Compound & Functional & Remark & Result \\
\hline
non-crystalline Zn28.57Sn14.29O57.14 & r2SCAN+rVV10 & a learned potential made the glass & ⟨Z*⟩ of O -2.06 e; ⟨Z*⟩ of Sn 3.95 e; ⟨Z*⟩ of Zn 2.16 e \\
non-crystalline 77.9HfO2–19.5MgO–2.6La2O3 (mol%) & r2SCAN+rVV10 & a learned potential made the glass & ⟨Z*⟩ of Hf 4.89 e; ⟨Z*⟩ of La 4.31 e; ⟨Z*⟩ of Mg 2.14 e; ⟨Z*⟩ of O -2.43 e \\
amorphous Ge28As27Te26S19 & r2SCAN+rVV10 & a learned potential made the glass & ⟨Z*⟩ of As 0.23 e; ⟨Z*⟩ of Ge 2.12 e; ⟨Z*⟩ of S -2.05 e; ⟨Z*⟩ of Te -0.96 e \\
non-crystalline 62.6In2O3–29.3SnO2–8.1ZrO2 (mol%) & r2SCAN+rVV10 & a learned potential made the glass & ⟨Z*⟩ of In 3.30 e; ⟨Z*⟩ of O -2.17 e; ⟨Z*⟩ of Sn 3.99 e; ⟨Z*⟩ of Zr 4.88 e \\
non-crystalline 57.1ZnO–16.1In2O3–18.6SnO2–8.1Ga2O3 (mol%) & r2SCAN+rVV10 & a learned potential made the glass & ⟨Z*⟩ of Ga 2.96 e; ⟨Z*⟩ of In 3.26 e; ⟨Z*⟩ of O -2.10 e; ⟨Z*⟩ of Sn 3.95 e; ⟨Z*⟩ of Zn 2.15 e \\
non-crystalline Si0.84Al0.16O0.608N0.875 & r2SCAN+rVV10 & a learned potential made the glass & ⟨Z*⟩ of Al 2.80 e; ⟨Z*⟩ of N -2.28 e; ⟨Z*⟩ of O -1.94 e; ⟨Z*⟩ of Si 3.25 e \\
non-crystalline 64In2O3–36Ga2O3 (mol%) & r2SCAN+rVV10 & a learned potential made the glass & ⟨Z*⟩ of Ga 2.97 e; ⟨Z*⟩ of In 3.26 e; ⟨Z*⟩ of O -2.10 e \\
non-crystalline 72SnO2–18WO3–10SiO2 (mol%) & r2SCAN+rVV10 & a learned potential made the glass & ⟨Z*⟩ of O -1.98 e; ⟨Z*⟩ of Si 3.34 e; ⟨Z*⟩ of Sn 4.20 e; ⟨Z*⟩ of W 5.41 e \\
non-crystalline 58.8PbO–17.6Bi2O3–23.5TeO2 (mol%) & r2SCAN+rVV10 & a learned potential made the glass & ⟨Z*⟩ of Bi 3.79 e; ⟨Z*⟩ of O -2.43 e; ⟨Z*⟩ of Pb 2.89 e; ⟨Z*⟩ of Te 3.54 e \\
amorphous Sn34Ga33Zn33 oxide & r2SCAN+rVV10 & a learned potential made the glass & ⟨Z*⟩ of Ga 3.00 e; ⟨Z*⟩ of O -2.04 e; ⟨Z*⟩ of Sn 3.98 e; ⟨Z*⟩ of Zn 2.19 e \\
non-crystalline 60.1SnO2–30.6SiO2–9.3In2O3 (mol%) & r2SCAN+rVV10 & a learned potential made the glass & ⟨Z*⟩ of In 3.31 e; ⟨Z*⟩ of O -1.92 e; ⟨Z*⟩ of Si 3.40 e; ⟨Z*⟩ of Sn 3.96 e \\
non-crystalline 75.4In2O3–24.6ZnO (mol%) & r2SCAN+rVV10 & a learned potential made the glass & ⟨Z*⟩ of In 3.27 e; ⟨Z*⟩ of O -2.18 e; ⟨Z*⟩ of Zn 2.15 e \\